Computed values

the reaction AlH(CH3)2* → Al(CH3)2* + H* on Al-terminated RuAl(100) precovered with 11.2 CO per nm², 1.07 nm² cell
functional: harmonic transition-state theory on RPBE//rev-vdW-DF2
remark: the layer rearranges into a higher form than its reference, and a lower one may exist; an adsorbed state may be short-lived; the surface itself rearranges
log10(k<sub>rev</sub>/s⁻¹) at 300 °C, per site at unit coverages: 1.4

HfN (Fm-3m), free-standing 1.35 nm thick (100) film, 6 atomic layers, 300 K, current along [001]
functional: r²SCAN
remark: not checked against measurements
Sharvin conductance per width G<sub>Sh</sub>/W at a Fermi-level offset of -0.2 eV: 14.7 G₀/nm
Sharvin conductance per width G<sub>Sh</sub>/W at a Fermi-level offset of -0.1 eV: 14.6 G₀/nm
Sharvin conductance per width G<sub>Sh</sub>/W at a Fermi-level offset of +0.1 eV: 14.6 G₀/nm
Sharvin conductance per width G<sub>Sh</sub>/W at a Fermi-level offset of +0.2 eV: 14.6 G₀/nm

ZB GaAs, tin atom occupying an arsenic lattice site, charge +1, 2 unpaired electrons, no free-carrier scattering, 1e20 defects/cm³
functional: PBEsol (partly with r2SCAN force constants) + T-matrix and Boltzmann transport
remark: the same calculation in r2SCAN missed its lab check on dopants that give free carriers; the defect's scattering is probably a little low; leaves out scattering by the defect's spin or reorientation; rough, as its electronic state depends on the k-points
phononic thermal conductivity k<sub>ph</sub> at 200 K: 30.3 W/m·K
phononic thermal conductivity k<sub>ph</sub> at 400 K: 16.7 W/m·K
phononic thermal conductivity k<sub>ph</sub> at 600 K: 11.6 W/m·K

gas-phase ion-pair formation e⁻ + CrO2(OiPr)2 → CrO(OiPr)2⁺ + O⁻ + e⁻
functional: ωB97M-V//ωB97X-D3(BJ)
remark: not checked against measurements; the double hybrid and the other functionals disagree
thermochemical threshold at 0 K: 10.79 eV

the transition state of the gas-phase ligand exchange Ru(CH2CHCH2)2(cod) + Si2H6 → RuH(CH2CHCH2)(cod) + CH2CHCH2SiH2SiH3, singlet path; cod: 1,5-cyclooctadiene
functional: ωB97X-D3(BJ)
forming Si–C bond length: 2.13 Å
MBO of the forming Si–C bond: 0.62

amorphous In-Ga-Zn oxide (In:Ga:Zn = 1:2:1), In atom (bonded to 6 O; 3.99 Å from the defect) at an O vacancy holding two H (charge +2; as one H on metal and a hydroxyl; the missing O was bonded to 2 In, 1 Ga and 1 Zn; nearest metals Zn at 2.0 Å, In at 2.2 Å, In at 2.3 Å, Ga at 2.5 Å and In at 3.4 Å)
functional: r²SCAN
remark: such values missed their lab check, which had only other elements; a learned potential made the glass
C_Q (e²qQ/h) of ¹¹⁵In: -261 MHz
EFG asymmetry parameter η: 0.51

monoclinic ZrO<sub>2</sub>, chlorine atom occupying an oxygen lattice site next to a hafnium atom occupying a zirconium lattice site, charge 0, spin 1/2, on the O site with 3 Zr at a mean 2.09 Å, about C1 symmetry, nucleus: Zr with 7 O at 2.06 to 2.29 Å, 5.58 Å from the atom with the most spin
functional: HSE06
remark: hardly checked against measurements for such a metal; much of the isotropic part may be the PAW potential's error; the isotropic part is numerically unsure by about 3 MHz; the orbital term is left out, and may be large; the isotropic part lacks core polarization
a<sub>iso</sub>(⁹¹Zr): -5.51 MHz

alpha-quartz GeO2 (P3121), Hf on Ge's site next to interstitial H, charge 0, spin 1/2, about C1 symmetry, nucleus: O with 2 Ge at 1.73 to 1.76 Å, 1.76 Å from the atom with the most spin
functional: r2SCAN on HSE06 geometries
remark: this charge is never the stable one
¹⁷O quadrupolar coupling constant C<sub>Q</sub>: -7.23 MHz
net unpaired spin inside the atomic Voronoi polyhedron: 0.053 electrons

gaseous Cu(OEt), name: ethoxocopper
functional: binary-encounter-Bethe (BEB) theory on G0W0 levels//ωB97X-D3(BJ)
remark: not checked against measurements
Maxwell-averaged electron ionisation rate coefficient ⟨σv⟩ at T<sub>e</sub> = 2 eV: 4e-16 m³/s
Maxwell-averaged electron ionisation rate coefficient ⟨σv⟩ at T<sub>e</sub> = 3 eV: 2.8e-15 m³/s
Maxwell-averaged electron ionisation rate coefficient ⟨σv⟩ at T<sub>e</sub> = 5 eV: 1.6e-14 m³/s
Maxwell-averaged electron ionisation rate coefficient ⟨σv⟩ at T<sub>e</sub> = 10 eV: 8.1e-14 m³/s

borosilicate glass (Si<sub>30</sub>B<sub>8</sub>O<sub>72</sub> model, Si:B = 15:4), one triplet O2 molecule, at one cell's lowest site, centred 3.13 Å from the nearest atom of the undisturbed glass, closest contact O to B 3.00 Å
functional: r2SCAN on r2SCAN+rVV10 geometries
remark: not checked against measurements; the glass is a bond-switching model; the search can miss sites where the gas takes an electron or reacts
gas insertion energy E<sub>ins</sub> (w.r.t. the free gas, negative for binding): -0.11 eV

non-crystalline In-Zn oxide of metal composition In:Zn = 2:1, H atom (neighbours Zn at 1.66 Å (which has 3 O), In at 1.85 Å (5 O); nearest O at 2.36 and 2.42 Å) at an O vacancy with one H 4.4 Å away (charge -1; as H on metal; the missing O was bonded to 2 In and 2 Zn; the metals nearest to the vacant site are In at 1.8 Å, In at 2.0 Å, Zn at 2.2 Å, Zn at 3.2 Å and In at 3.5 Å)
functional: LAK on r2SCAN geometries
remark: such values missed their lab check, which had only other elements; a learned potential made the glass; the structure isn't a minimum in HSE06; it may ionize in a larger cell; metals trap two of the electrons, and in HSE06 such forms are almost never as stable as charge +1
C_Q(²H): 0.052 MHz
EFG asymmetry parameter η: 0.89

alpha-GeSe (Pnma), Pt on Ge's site
functional: G0W0@r2SCAN + r2SCAN+rVV10 relaxation energies
remark: spin-orbit coupling matters here, and is left out; less sure for a partly filled d or f shell; a charge may not be stable; not converged with the cell's size; not checked against measurements
trap level E<sub>t</sub> − E<sub>v</sub> (2-/3-): 1.47 eV

Nb (Im-3m), dissolved Mn
functional: PBEsol on r2SCAN geometries
remark: the same calculation in r2SCAN missed its lab check; this route is in doubt
equilibrium E<sub>a</sub> for interstitial diffusion, from the ground-state site: 2.32 eV

lone Ir adatom on biaxially stretched single-layer MoS<sub>2</sub> (1.5% tensile strain)
functional: r2SCAN+rVV10
nearest-neighbor S distance at the lowest-energy site: 2.22 Å
h<sub>ad</sub> at the global-minimum site (zero at the clean surface's outermost atom): 1.12 Å
Bader charge q in the most favorable site: 0.20 e
Hirshfeld spin moment (absolute value) of the adsorbed atom at its global-minimum adsorption site: 0.59 μB

amorphous In-Ga-Zn-O (In:Ga:Zn = 5:1:3), O atom (neighbours Zn at 2.02 Å (which has 4 O), In at 2.04 Å (4 O), Zn at 2.13 Å (4 O), In at 2.23 Å (6 O); 2.51 Å from the defect) at an O vacancy (charge +2; the missing O was bonded to 2 In and 2 Zn; nearest metals In at 2.1 Å, Zn at 2.2 Å, In at 2.6 Å, Zn at 2.8 Å and In at 3.4 Å)
functional: r²SCAN
remark: not checked against measurements; a learned potential made the glass; without the cell's charged background, about 0.2 eV higher per unit of positive charge; with the core hole its sign may differ
O 1s XPS binding energy shift (initial-state approximation) referenced to the mean of all O sites in the defect-free film: 0.81 eV
O 1s binding energy shift in the initial-state approximation, relative to the same atom without the defect: 0.73 eV

bare NiSi(010), in the setting Pnma, whose b is the shortest axis, surface Si atom (bonded to 4 Ni and Si, and to F of the adsorbate; 0.1 Å above the adsorbate-free surface's top heavy atom; one of 2 alike) beside reacted TaF5 (split into F4Ta (on Si) and F (on Si)), coverage 0.89 per nm²
functional: r2SCAN ΔSCF on r2SCAN+rVV10 geometries
remark: its lab check passed, but had no case like this; the thin slab distorts; the surface is metastable, as it has a lower form; other products may be lower
Si 2p3/2 core-level binding energy (CLBE, Fermi-level reference, aligned to one measured peak): 100.09 eV
Si 2p3/2 BE shift from the substrate signal: 0.52 eV
Si 2p3/2 CLS in the initial-state approximation, relative to the substrate peak: 0.23 eV
final-state contribution to the Si 2p3/2 core-level shift relative to the substrate peak: 0.29 eV

zinc-blende GaSb, potassium at an interstitial site
functional: DD-RSH-CAM
remark: a lower state may be missing; this method missed its lab check
most positive thermodynamically stable charge state: 1 e
lower limit of the stable charge states: 0.00 e

ordered Hf<sub>0.5</sub>Zr<sub>0.5</sub>O<sub>2</sub> (Pc), gallium atom occupying a hafnium lattice site next to a nitrogen atom occupying an oxygen lattice site, polar orthorhombic phase, Hf and Zr in alternate (001) planes, charge -1, spin 1/2, on the O site with 2 Hf and 1 Zr at a mean 2.11 Å, about C1 symmetry, nucleus: O with 2 Zr at 2.05 to 2.15 Å and 1 Hf at 2.13 Å, 2.86 Å from the atom with the most spin
functional: r2SCAN on HSE06 geometries
remark: this charge is never the stable one; in a test radical the isotropic part was over 25% off the all-electron value
a<sub>iso</sub>(¹⁷O): -9.42 MHz
axial component of the ¹⁷O hyperfine tensor, (A∥ − A<sub>iso</sub>)/2: -3.89 MHz

bare (10-10)-oriented β-Si<sub>3</sub>N<sub>4</sub> surface, surface N atom (bonded to 2 Si, and to Si of the adsorbate; level with the adsorbate-free surface's top heavy atom) beside reacted SiH2Cl2 (split into ClH2Si (on N) and Cl (on Si)), coverage 0.76 per nm²
functional: PBEsol ΔSCF on r2SCAN+rVV10 geometries
remark: its lab check passed, but had no case like this; other products may be lower
binding energy E<sub>b</sub> of the nitrogen 1s level with respect to the vacuum level of the surface without adsorbates (calibrated to one measured line): 403.30 eV
N 1s BE shift from the substrate signal: -0.36 eV

reaction SiHCl<sub>3</sub>* → SiHCl<sub>2</sub>* + Cl* on Ni-terminated δ-Ni<sub>2</sub>Si(100) (axes b < a < c) precovered with 2.9 CH<sub>2</sub>CHCH<sub>2</sub> per nm², 1.05 nm² cell
functional: harmonic transition-state theory on optB88-vdW//rev-vdW-DF2
remark: the same calculation in rev-vdW-DF2 missed its lab check on clean surfaces' barriers; the layer rearranges into a higher form than its reference, and a lower one may exist; a pose with a barely broken bond is lower; an adsorbed state may be short-lived; the barrier may be too high, as the path starts above the reactants' lowest state
log10(k<sub>1</sub>/s⁻¹), forward step, T = 200 °C: 7.3
log10(k<sub>1</sub>/s⁻¹), forward step, T = 300 °C: 8.2
log10(k<sub>1</sub>/s⁻¹), forward step, T = 400 °C: 8.8

single Fe adatom at a triangular-microfacet step edge (B step) on the (0001) face of Zn
functional: RPBE
remark: the same calculation in r2SCAN+rVV10 missed its lab check on barriers; the adatom is metastable, as it's lower once it enters or rearranges the surface; it may sink or react before it hops
ledge diffusion barrier, hopping at the foot of the step: 0.300 eV

*AlH<sub>2</sub>F → *AlH<sub>2</sub> + *F on Ni<sub>2</sub>Al<sub>3</sub>(10-11) (Al-terminated)
functional: harmonic transition-state theory on optB88-vdW//rev-vdW-DF2
remark: the same calculation in rev-vdW-DF2 missed its lab check on barriers
log10(k<sub>1</sub>/s⁻¹), forward step, T = 200 °C: 8.3
log10(k<sub>1</sub>/s⁻¹), forward step, T = 300 °C: 9.1
log10(k<sub>1</sub>/s⁻¹), forward step, T = 400 °C: 9.7
log10(k<sub>rev</sub>/s⁻¹) at 300 °C, per site at unit coverages: 10.2
log10 of the reactive sticking coefficient at 300 °C: 0.0

interfacial Cl at coincident Ru(0001)/w-AlN(000-1) (N-terminated), substituting on the most open Ru site, one solute atom per 0.76 nm², matched at 4:3 surface cells, rotated by 30°, AlN strained by 0.5% and 0.5%
functional: r²SCAN
remark: not checked against measurements; an idealized interface, with no sites tried inside the AlN
solute binding energy relative to a substitutional site in bulk Ru, negative if bound: -2.21 eV

CdTe (F-43m) with In replacing 6.25% of the Cd atoms (9.0×10²⁰ cm⁻³), periodic array of neutral dopants, at the undoped r2SCAN+rVV10 lattice, no spin-orbit coupling
functional: HSE06 on r2SCAN geometries
remark: not checked against measurements
calculated energy gap of the pure host crystal: 1.541 eV

ZrO<sub>2</sub> on Si(001) with an interfacial SiO<sub>2</sub> layer, Si atom (bonded to 3 Si at 2.35 to 2.42 Å; 0.0 Å from the defect's centre; 0.4 Å into the Si from the Si/SiO2 interface at the channel's lower face) at a Si dangling bond (backed by three Si) (charge -1; 0.4 Å into the Si from the Si/SiO2 interface at the channel's lower face) in a stack
functional: HSE06
remark: one small model of the interface
q_Si (IAO, ground state): -0.34 e

non-crystalline In-Ga oxide of metal composition In:Ga = 3:1, In atom (bonded to 5 O; 3.52 Å from the defect) at an O vacancy (charge +2; the missing O was bonded to 3 In and 1 Ga; nearest metals In at 2.1 Å, Ga at 2.4 Å, In at 2.5 Å, In at 2.7 Å and Ga at 3.3 Å)
functional: LAK on r2SCAN geometries
remark: such values missed their lab check, which had only other elements; a learned potential made the glass
C_Q (e²qQ/h) of ¹¹⁵In: 162 MHz

hydroxylated α-Al2O3(0001), with 15.3 bridging OH per nm², reaction O-H* + B(OiPr)3 → O-B(OiPr)2* + iPrOH (first ligand exchange), 1.37 nm² cell
functional: r2SCAN+rVV10
remark: this method missed its lab check on barriers; a higher saddle may lie on the way; a lower path may exist
E<sub>a</sub> (from the adsorbed state): 1.42 eV
transition-state energy relative to the separated reactants: 0.43 eV
back-reaction barrier from the surface-bound products: 1.31 eV
overall barrier height including desorption, max(E<sub>j</sub> − E<sub>i</sub>) over all states i and later states j: 1.42 eV

Cl diffusion along the coincidence interface of Mo(110) with N-terminated wurtzite AlN(000-1), matched at 6:5 surface cells, rotated by 19.5°, AlN strained by 1.4% and -0.6%
functional: r²SCAN
remark: this method missed its lab check; an idealized interface
energy of Cl in the substitutional position above its ground-state configuration there: 0.00 eV
relative stability of the Cl_Mo–V_Mo pair (energy above the most stable Cl state there): 0.01 eV

zinc-blende ZnSe, palladium atom occupying a zinc lattice site
functional: r²SCAN
remark: this charge state isn't settled
Bader charge on Pd for defect charge state q = +1: 0.36 e

non-crystalline Ga-Zn oxide of metal composition Ga:Zn = 1:5, O atom (bonded to 1 Ga and 3 Zn; 3.08 Å from the defect) at an O vacancy (charge 0; the missing O was bonded to 4 Zn; nearest metals Zn at 1.5 Å, Zn at 1.8 Å, Zn at 1.9 Å, Zn at 2.5 Å and Zn at 3.3 Å)
functional: HSE06 on r2SCAN geometries
remark: such values missed their lab check; a learned potential made the glass
¹⁷O quadrupolar coupling constant C_Q: -3.20 MHz

amorphous In-Ga-Zn oxide (In:Ga:Zn = 1:4:1), Ga atom (bonded to 4 O; 3.30 Å from the defect) at interstitial H (charge +1; as a hydroxyl; nearest metals Ga at 2.4 Å, Zn at 2.5 Å, Ga at 3.1 Å, Ga at 3.2 Å and Ga at 3.3 Å)
functional: r²SCAN
remark: such values missed their lab check; a learned potential made the glass; includes a lasting rearrangement of the glass
⁷¹Ga quadrupole coupling C_Q (eQV_zz/h): 20.4 MHz
EFG asymmetry parameter η: 0.83

4H-SiC (P63mc), Er on C's site, 4H polytype, quasi-cubic (k) C site, charge +2, 1 unpaired electron, Er relaxed off the site
functional: r2SCAN + T-matrix
remark: not checked against measurements; the defect's scattering is probably a little low; a charged defect's resonance can depend on the cell's size; leaves out scattering by the defect's spin or reorientation
lowest phonon scattering resonance frequency (sharp or broad) from phase-shift analysis: 2.2 THz